We ran r2SCAN on AmK₃Sb₂O₆ [P3̄m1] and found that its electron effective mass in the ab plane is 1.7 m0 and its m_e* along c is 2.7 m0.
When VRuSrO₆ [P3] is calculated with r2SCAN, the electron effective mass in the ab plane is 18 m0.
We ran r2SCAN+rVV10 on C3H7CdCl2NO2 [Pna21] and found that its m_e* along c is 0.72 m0, its electron m* (∥ a) is 0.96 m0 and its effective mass of electrons along the crystallographic b axis is 0.99 m0.
When magnesium molybdate (MgMoO₄) [Cmcm] is calculated with r2SCAN, the electron m* (∥ a) is 4.9 m0, the effective mass of electrons along the crystallographic b axis is 5.4 m0 and the m_e* along c is 11 m0.
When Na2TlGaSe4 [I-42m] is calculated with r2SCAN+rVV10, the electron effective mass in the ab plane is 1.2 m0 and the m_e* along c is 0.29 m0.
When C₁₄H₁₀N₄ [P2₁/c] is calculated with r2SCAN+rVV10, the effective mass of electrons along the crystallographic b axis is 1.3 m0, the electron effective mass at 7° from the c axis is 1.4 m0 and the m_e* at 7° from the (100) plane normal is 4.6 m0.
When Fe₂K₂SeS₃ [P1] is calculated with r2SCAN+rVV10, the electron effective mass along a direction 4° from [100] is 2.2 m0, the conduction-band effective mass at 20° from [011] is 8.4 m0 and the conduction-band effective mass at 6° from [011̄] is 14 m0.
We ran r2SCAN on Sn₂MgBa₃ [Ibam] and found that its electron m* (∥ a) is 0.26 m0, its m_e* along c is 0.27 m0 and its effective mass of electrons along the crystallographic b axis is 1.3 m0.